WS2 in P63/mmc, 2H polytype, in shear on (0001) along [2-1-10], other stresses relaxed
functional: r2SCAN+rVV10
minimum eigenvalue of the acoustic tensor at 6.1% shear strain: 2.6 GPa

ordered Ga0.875Al0.125As in F-43m, K-on-Ga substitution, an ordered alloy, on the 24g site with 4 As neighbours at a mean 2.46 Å
functional: r2SCAN
Bader charge of the K atom in charge state -1: 0.72 e
Bader charge of the K atom in charge state -2: 0.72 e